Calculated properties

Q: What does DFT-r2SCAN give for delafossite ScCuO2 (space group R-3m)?
A: The conduction-band effective mass is 0.70 m0.

Task: estimate the LAK result for InAl₂B₂Sb₄As (space group No. 44) (remark: doubtful).
Answer: conduction-band effective mass 0.20 m0

Q: What does mBJ give for CaC₂ (space group No. 139) ((001) biaxial strain, ε = +3%)?
A: The conduction-band effective mass is 0.51 m0.

Task: estimate the HSE06+D3 result for CIP (space group Pmmn).
Answer: conduction-band effective mass 0.75 m0